## InAu11Sr (No. 12)
r2SCAN results
mass density: 15.36 g/cc
energy relative to the most stable decomposition products: 19 meV/atom
atomisation energy per atom: 3.44 eV/atom
DOS at EF: 0.27 per eV per atom

## La3Sb2S (No. 70)
rev-vdW-DF2 results
mass density: 6.14 g/cc
energy relative to the most stable decomposition products: 34 meV/atom
DOS at EF: 0.38 per eV per atom

## MnLi2Si4O10 (No. 2)
r2SCAN results
mass density: 2.83 g/cc
energy relative to the most stable decomposition products: 44 meV/atom
atomisation energy per atom: 5.90 eV/atom

## CrMo7Br16Cl8 (Cm)
r²SCAN+U+rVV10 results
mass density: 4.19 g/cc
energy relative to the most stable decomposition products: 42 meV/atom